{"compound": "Hg2ZnTe3", "space_group": "I-4m2", "system": "tellurium-site antimony (next to 4 Hg), 1 out of 15", "method": "HSE06", "calculated largest eigenvalue gap in the neighborhood of the Fermi level [eV]": 0.450, "calculated E_gap (HOMO-LUMO) [eV]": 0.000}
{"compound": "SnClI", "space_group": "Pnma", "system": "chlorine-site selenium, 1 out of 8", "method": "HSE06", "calculated largest eigenvalue gap in the neighborhood of the Fermi level [eV]": 2.293, "calculated E_gap (HOMO-LUMO) [eV]": 0.000, "total spin moment m_s of the cell [μ_B]": 0.994, "highest spin magnetic moment among all atomic sites [μ_B]": 0.238}